Q: What does r2SCAN+rVV10 give for Bi<sub>8</sub>Pt<sub>3</sub>Sr<sub>4</sub> [P-4m2]?
A: The CIELAB lightness is 79, the CIELAB a* (+ red, − green) is 4, the yellowness (b*) is 18 and the chroma C* is 18.

Q: What does r2SCAN meta-GGA give for Pt<sub>3</sub>La<sub>4</sub>Te [P6<sub>3</sub>/mmc]?
A: The CIELAB lightness is 68, the CIELAB a* (+ red, − green) is 32, the yellowness (b*) is 15 and the chroma C* is 35.